{"compound": "ordered Mg₀.₅Zn₀.₅Se₀.₇₅Te₀.₂₅", "space_group": "C2", "method": "DFT-r2SCAN", "volume [Å³/atom]": 26.0}
{"compound": "Zr₄AuIn₃", "space_group": "P4/mmm", "method": "WC", "density of states within about 0.2 eV of the Fermi level [states/eV per atom]": 0.629}
{"compound": "Ca₃GaN", "space_group": "Pm-3m", "method": "rev-vdW-DF2", "volume [Å³/atom]": 22.7}
{"compound": "BiSbP2S2", "space_group": "P1", "method": "optB88-vdW", "theoretical band gap [eV]": 0.74}
{"compound": "CrMn₂Ni", "space_group": "Fm-3m", "system": "(001) in-plane biaxial strain of +3.6%, no out-of-plane cell relaxation", "method": "PET-OMat-S (machine-learned potential)", "lowest optical phonon at the zone centre (negative if imaginary) [cm⁻¹]": 166.7}
{"compound": "ordered Cs₁.₅K₀.₅Te", "space_group": "P-4m2", "method": "DFT-HSE06", "theoretical band gap [eV]": 2.49}
{"compound": "LaIrC₂", "space_group": "Cmcm", "method": "DFT-PBEsol", "volume [Å³/atom]": 14.1}
{"compound": "NbCu₂", "space_group": "I4/mmm", "method": "BEEF-vdW", "resistivity times mean free path, ρλ (in the basal plane) [10⁻¹⁶ Ω m²]": 5.567, "resistivity times mean free path, ρλ (along c) [10⁻¹⁶ Ω m²]": 9.080}
{"compound": "Mg₃Pt₂Cu", "space_group": "Cmmm", "method": "DFT-PBEsol", "density of states within about 0.2 eV of the Fermi level [states/eV per atom]": 0.346}
{"compound": "FeCoNi₂", "space_group": "P4/mmm", "system": "+1% (001) biaxial strain", "method": "MEAM (force field)", "energy relative to the unstrained cell [meV/atom]": 2.036, "mean in-plane stress, positive in tension [GPa]": 2.854}
{"compound": "ordered NbAs₀.₁₂₅P₀.₈₇₅", "space_group": "Cmm2", "system": "at 3 gigapascals", "method": "rev-vdW-DF2", "theoretical band gap [eV]": 0.00}
{"compound": "HgCd₅S₄Te₂", "space_group": "R3", "method": "HISS", "remark": "without LO-TO splitting", "highest zone-center phonon frequency [cm-1]": 282}
{"compound": "CoPdPt₂N", "space_group": "P4/mmm", "method": "DFT-HSE06", "net magnetic moment [μB/atom]": 0.62}
{"compound": "Mg₅Y", "space_group": "Cmmm", "method": "MEAM (force field)", "lowest optical phonon at the zone centre (negative if imaginary) [cm⁻¹]": 111.0}
{"compound": "Mg4PtCu", "space_group": "I422", "method": "DFT-HSE06", "remark": "doubtful: it includes the strain energy of another functional's geometry", "formation energy [eV/atom]": -0.46}
{"compound": "ordered ScSi₀.₅Ge₀.₅", "space_group": "Amm2", "system": "[010]–[001] shear strain: +3.38%", "method": "DFT-HSE06", "density of states within about 0.2 eV of the Fermi level [states/eV per atom]": 0.395, "mean Fermi velocity [10⁵ m/s]": 5.680, "energy relative to the unstrained cell [meV/atom]": 3.851, "shear stress [GPa]": 2.009}
{"compound": "Ga3Sb3Te4Se2", "space_group": "P-1", "method": "DFT (LDA)", "volume [Å³/atom]": 26.4}
{"compound": "Sc2PbZrO6", "space_group": "R3", "method": "DFT-PBEsol", "hole mass (harmonic mean over directions) [m_e]": 8.179, "shear modulus (Hill average) [GPa]": 62.09, "Young's modulus (Hill average) [GPa]": 163.8, "elastic constant C11 [GPa]": 269.7, "elastic constant C12 [GPa]": 139.8}
{"compound": "BaAuZnIn", "space_group": "R3m", "method": "r2SCAN+rVV10", "remark": "doubtful: it includes the strain energy of another functional's geometry", "formation energy [eV/atom]": -0.48}
{"compound": "CsSrInCl₆", "space_group": "P312", "method": "DFT-r2SCAN", "lowest optical phonon at the zone centre (negative if imaginary) [cm⁻¹]": 17.67, "mean electronic relative permittivity": 2.381, "long-wavelength refractive index (mean over directions)": 1.543, "birefringence (extraordinary less ordinary index)": -0.055}
{"compound": "Sn3GeS6Se2", "space_group": "P3m1", "method": "rVV10", "elastic constant C33 [GPa]": 33.81, "elastic constant C44 [GPa]": 9.23, "Poisson's ratio (Hill average)": 0.277}
{"compound": "Ba₂IrO₄", "space_group": "I4/mmm", "system": "+0.5% (110) biaxial strain", "method": "HSE12+SOC", "volume [Å³/atom]": 15.3}
{"compound": "Sn5Ge4Si", "space_group": "Imm2", "method": "DFT-r2SCAN", "lattice constant a [Å]": 4.304, "lattice constant b [Å]": 4.310, "lattice constant c [Å]": 30.60, "density [g/cm³]": 5.336, "mean distance to the nearest neighbour [Å]": 2.616, "shortest distance from Sn to its first shell of neighbours [Å]": 2.644}
{"compound": "RbCl₂F", "space_group": "P4/mmm", "method": "DFT-r2SCAN", "lowest optical phonon at the zone centre (negative if imaginary) [cm⁻¹]": 56.89}
{"compound": "TaPt₆Al", "space_group": "P4/mmm", "method": "DFT-PBEsol", "elastic constant C33 [GPa]": 375.4, "elastic constant C44 [GPa]": 132.3, "Poisson's ratio (Hill average)": 0.318, "longitudinal speed of sound in a polycrystal [km/s]": 4.672, "transverse speed of sound in a polycrystal [km/s]": 2.416, "elastic Debye temperature [K]": 326.4}
{"compound": "ordered Sr₀.₅Ca₀.₅Ag₂S₂", "space_group": "C2/m", "method": "DFT-PBEsol", "bulk modulus [GPa]": 68}
{"compound": "Y₃Fe₂Mg", "space_group": "P4/mmm", "method": "DFT-r2SCAN", "remark": "doubtful: it relaxed to a cell whose proportions differ from the given one's by over 8%", "net magnetic moment [μB/atom]": 0.65}
{"compound": "TaW2N3", "space_group": "P4/mmm", "method": "MS1", "density of states within about 0.2 eV of the Fermi level [states/eV per atom]": 0.220}
{"compound": "ordered Zr₃Mo₀.₅W₁.₅", "space_group": "Amm2", "method": "DFT-PBEsol", "density of states within about 0.2 eV of the Fermi level [states/eV per atom]": 1.520, "shear modulus (Hill average) [GPa]": 28.26, "Young's modulus (Hill average) [GPa]": 79.17, "Poisson's ratio (Hill average)": 0.401, "longitudinal speed of sound in a polycrystal [km/s]": 4.045, "transverse speed of sound in a polycrystal [km/s]": 1.647}
{"compound": "ordered Hf₀.₇₅Ti₀.₂₅O₂", "space_group": "C2/m", "system": "-0.8% (001) biaxial strain", "method": "vdW-DF", "energy relative to the unstrained cell [meV/atom]": 1.385, "mean in-plane stress, positive in tension [GPa]": -2.336}
{"compound": "InFeF₆", "space_group": "P-1", "system": "uniaxial strain ∥ [11-20]: -1%", "method": "r2SCAN+rVV10", "largest spin moment on one atom [μB]": 4.185, "energy relative to the unstrained cell [meV/atom]": 0.165, "uniaxial stress, positive in tension [GPa]": -0.394}
{"compound": "CuAuHgSiSe₄", "space_group": "I-4", "method": "PET-OMat-S (machine-learned potential)", "elastic Debye temperature [K]": 191.6}